r2SCAN meta-GGA gives Co5Si (Cmmm) a total magnetic moment per atom of 1.39 μ_B/atom. HSE06 hybrid DFT gives BaFeAsO6 (No. 149) (remark: not the ground state) a total magnetic moment per atom of 0.33 μ_B/atom. HSE06 hybrid DFT gives Ba2MnTeO6 (Fm-3m) (-1.5% biaxial strain in the (001) plane) (remark: not the ground state) a total magnetic moment per atom of 0.50 μ_B/atom. HSE06 hybrid DFT gives GdSnAl3 (No. 107) a total magnetic moment per atom of 1.46 μ_B/atom. r2SCAN meta-GGA predicts that ZrTi3Pb2O4 (No. 38) has a total magnetic moment per atom of 0.26 μ_B/atom. r2SCAN0 predicts that Ni2SiO4 (Fd-3m) (+3% biaxial strain in the (111) plane) has a total magnetic moment per atom of 0.57 μ_B/atom. PBEsol+SOC predicts that NaAlVO4 (No. 82) has a total magnetic moment per atom of 0.14 μ_B/atom. DFT-LDA gives CaNi4O8 (No. 166) (-1% strain applied along the [0001] axis) a total magnetic moment per atom of 0.13 μ_B/atom. revTPSS predicts that L12 MnNi3 has a total magnetic moment per atom of 1.23 μ_B/atom. Experimentally, it has a saturation moment per atom of 1.02 μB (Cu3Au type (L1_2)). PBEsol+U gives BaMnWO6 (P312) (-1% uniaxial strain along [11-20]) a total magnetic moment per atom of 0.33 μ_B/atom. r2SCAN meta-GGA predicts that Mn2Fe2Ni (No. 107) (-0.5% strain applied along the [001] axis) has a total magnetic moment per atom of 2.81 μ_B/atom. DFT (PBEsol) gives Co4Ga3Ge (P4/mmm) (-0.5% uniaxial strain along [110]) a total magnetic moment per atom of 0.18 μ_B/atom. Hartree-Fock gives CoC2N2S2 (No. 2) a total magnetic moment per atom of 0.00 μ_B/atom. rMS-RPBEl predicts that CrRh4 (I4/m) has a total magnetic moment per atom of 0.37 μ_B/atom. HSE12s gives FeCo4Al3 (P4/mmm) (on the lattice of FeCo4Ga3) a total magnetic moment per atom of 1.29 μ_B/atom. DFT-LDA predicts that HfFe5 (No. 216) has a total magnetic moment per atom of 1.70 μ_B/atom. DFT-LDA predicts that MnFe2Co3 (No. 123) ((110) biaxial strain, ε = -2.4%) has a total magnetic moment per atom of 2.29 μ_B/atom. r2SCAN+rVV10 predicts that NbCoGa2 (P4/mmm) has a total magnetic moment per atom of 0.17 μ_B/atom. DFT-LDA predicts that Sc4HfTiIn6 (I4/mmm) has a total magnetic moment per atom of 0.00 μ_B/atom. DFT-LDA gives LaNiO3 (No. 167) a total magnetic moment per atom of 0.00 μ_B/atom. BEEF-vdW predicts that Ba2CoGe (No. 8) (remark: doubtful) has a total magnetic moment per atom of 0.27 μ_B/atom. r2SCAN+D3(BJ) gives TiVS4 (No. 10) a total magnetic moment per atom of 0.17 μ_B/atom. PBEsol+SOC predicts that PdCo8 (No. 139) ((001) biaxial strain, ε = +1%) has a total magnetic moment per atom of 1.52 μ_B/atom. r2SCAN meta-GGA predicts that Ir2CoNi (C2/m) (-0.75% uniaxial strain along [100]) has a total magnetic moment per atom of 0.92 μ_B/atom. r2SCAN meta-GGA gives VPd3 (Pm-3m) (+0.8% biaxial strain in the (111) plane) (remark: not the ground state; doubtful) a total magnetic moment per atom of 0.35 μ_B/atom. DFT (PBEsol) predicts that Mn4Pd4BiSb3 (P-43m) has a total magnetic moment per atom of 1.35 μ_B/atom. TPSS predicts that CoRh2Pt (No. 119) (lattice fixed to that of RuRh2Pt) has a total magnetic moment per atom of 0.64 μ_B/atom. GAM predicts that InTi2AlSb4 (R3m) has a total magnetic moment per atom of 0.22 μ_B/atom. DFT (PBEsol) predicts that Fe2Pd (Cmmm) has a total magnetic moment per atom of 1.92 μ_B/atom. PBEsol+SOC gives Cd3MnSe4 (No. 160) (remark: not the ground state) a total magnetic moment per atom of 0.62 μ_B/atom. HSE06 hybrid DFT gives CdMnTe2 (No. 25) (lattice fixed to that of CdZnTe2) a total magnetic moment per atom of 1.25 μ_B/atom. r2SCAN meta-GGA gives hexagonal ErSi2 (remark: not the ground state) a total magnetic moment per atom of 0.92 μ_B/atom.